First-principles data

PBEsol + defect scattering theory predicts that Ge on Ru's site in RuSi (Pm-3m) (remark: not checked against measurements) has a residual resistivity in the dilute limit of 4.44 μΩ cm per at.%.
LAK on r2SCAN geometries predicts that an O atom (bonded to 2 In and 1 Zn; to 2 In and 2 Zn without the defect; 3.07 Å from the defect) at an O vacancy (charge 0; the missing O was bonded to 1 In, 1 Ga and 2 Zn; nearest metals Ga at 1.7 Å, Zn at 1.8 Å, Zn at 2.3 Å, In at 2.4 Å and Zn at 3.2 Å) in glassy InGaZnO₄ (remark: such values missed their lab check; a learned potential made the glass) has a quadrupole coupling C_Q of ¹⁷O of 4.50 MHz.
binary-encounter-Bethe (BEB) theory on Hartree-Fock orbitals with an ωB97M-V threshold gives gaseous MoH2Cl2 (name: dichlorodihydridomolybdenum) (remark: not checked against measurements; Hartree-Fock's electronic state may differ from DFT's) a total electron-impact ionization cross section at 10 eV of 0.0591 Å², a total electron-impact ionization cross section at 12 eV of 0.200 Å², a total electron-impact ionization cross section at 15 eV of 1.16 Å², a total electron-impact ionization cross section at 20 eV of 4.08 Å², a total electron-impact ionization cross section at 30 eV of 7.75 Å² and a total electron-impact ionization cross section at 50 eV of 10.6 Å².
PW6B95-D3(BJ)//ωB97X-D3(BJ) predicts that the gas-phase oxidative addition RhCp(CO) + H2 → RhH2Cp(CO) (remark: the same calculation in ωB97M-V missed its lab check on transition metals' reaction enthalpies) has a reaction enthalpy at 298 K of -141.9 kJ/mol.
r2SCAN+rVV10 predicts that Hf₀.₅Zr₀.₅O₂ (Pbcn, SG 60) with germanium at 18.8% of cation sites (stress-free, one quasi-random Hf13Zr13Ge6O64 cell) has a mean Bader charge of Ge of 2.54 e, a mean Bader charge of Hf of 2.73 e, a mean Bader charge of Zr of 2.69 e and a mean Bader charge of O of -1.34 e.
rev-vdW-DF2 gives H₂ on Ir(111) with 2.5 preadsorbed MeCp ligands per nm² (1.61 nm² cell) (remark: this method missed its lab check on clean surfaces) an adsorption energy (negative if bound) of -0.07 eV.
r2SCAN on HSE06 geometries predicts that C on O's site in monoclinic ZrO2 (P21/c) (charge +2, spin 1, on the O site with 3 Zr at a mean 2.09 Å, about C1 symmetry, nucleus: O with 3 Zr at 2.04 to 2.14 Å, 2.71 Å from the atom with the most spin) (remark: this charge is never the stable one; the ground state is unsure) has a quadrupole coupling eQVzz/h of ¹⁷O of -0.53 MHz and a net spin on the atom (in its Voronoi cell) of 0.054 electrons.
r2SCAN+rVV10 predicts that an N atom (in C6H18HfN3OZn; bonded to 2 C and Hf; one of 2 alike) of the adsorbed product of the step Zn-O-H* + Hf(NMe2)4 → Zn-O-Hf(NMe2)3* + HNMe2 (earlier: ZnMe2 binds at O-H and loses Me as CH4, then H2O replaces the grafted group's Me with OH, releasing CH4) on (101) face of alpha-cristobalite SiO₂ carrying 4.9 hydroxyls per square nanometre as single silanols (coverage 0.61 per nm²) (remark: the product may have lower forms) has a bond length N-C of 1.45 Å, a bond length N-Hf of 2.04 Å and a height above the adsorbate-free surface's top heavy atom of 4.6 Å.
LAK + Boltzmann transport with a constant mean free path predicts that NbRh (P2/m) (r2SCAN structure, axes b < a < c) (remark: the same calculation in r2SCAN missed its lab check; the lattice has imaginary phonons at 295 K in one or more functionals) has an ordinary weak-field Hall coefficient at 295 K (negative if electron-like) (averaged over directions) of 0.637 ×10⁻¹⁰ m³/C.
rev-vdW-DF2 gives CNC(CH3)NC adsorbed on Rh(111) (remark: this method missed its lab check) a formation energy (against CH4(g), NH3(g) and H2(g)) of 4.63 eV.
ωB97X-D3(BJ) predicts that gaseous GeFI2⁺ (singlet, cation of: fluorodiiodogermyl radical) has a Ge-F distance of 1.690 Å, a Ge-I distance (center to ligand) of 2.370 Å, a F-Ge-I angle of 115 degrees and a I-Ge-I angle of 130 degrees.
RPBE//rev-vdW-DF2 predicts that Si₂* → 2 Si* on Al/Ir-terminated IrAl(110) (remark: the saddle is mainly another motion than the bond's breaking) has an activation barrier from the adsorbed reactant of 0.09 eV.
ωB97X-D3(BJ) gives the transition state of the gas-phase oxygen transfer WO2Cl2 + CO → WOCl2 + CO2 (triplet path) a W-O distance (breaking bond) of 1.96 Å, a W-O Mayer bond order (breaking bond) of 0.91, a C-O distance (forming bond) of 1.86 Å and a C-O Mayer bond order (forming bond) of 0.34.
transition-state theory on rev-vdW-DF2//r2SCAN+rVV10 (no better than guessing on published processes) predicts that the initial uptake of Mo(CO)6 after the inhibitor benzotriazole (100 Pa; a full layer wherever it stays) on bare W(110) surface versus an amorphous Si₃N₄ surface with 4.3 NH₂ per nm² and 4.3 NH per nm² (precursor at 10 Pa) (remark: this method missed its lab check on sticking probabilities; first steps on ideal surfaces, not a film's selectivity; one patch of a glass that a learned potential made; the slab has a lower form; this approach missed its lab check on selectivity; uptake on W(110) is rough) has a log10 of the uptake rate on W(110) over that on Si3N4 (150 °C) of 20.6.
ωB97M-V/SMD//B3LYP-D4 gives the aqueous cleavage of the Si-O bond of Si(OH)2-O in the ring Si(OH)2O(SiH2O) (a cluster model of strained SiO2) by water (3 further explicit waters, in pure water, associative path) (remark: this method missed its lab check) a Gibbs energy of the reactant complex relative to the separated reactants (25 °C) of 9.3 kJ/mol, a Gibbs energy of the first transition state relative to the separated reactants (Si-O forms, 25 °C) of 20.6 kJ/mol, a Gibbs energy of the first intermediate relative to the separated reactants (adduct, 25 °C) of 3.2 kJ/mol, a Gibbs energy of the second intermediate relative to the separated reactants (adduct, 25 °C) of 20.7 kJ/mol, a Gibbs energy of the third transition state relative to the separated reactants (Si-O breaks, 25 °C) of 31.3 kJ/mol and a Gibbs energy of the product complex relative to the separated reactants (25 °C) of -87.1 kJ/mol.
r2SCAN+rVV10 gives H-covered W(110) at a coverage of 14.2 H atoms/nm², starting from the clean surface (0.85 nm² cell) (remark: this method missed its lab check on level shifts) a work function of 4.41 eV and a change in work function from the unmodified surface of -0.53 eV.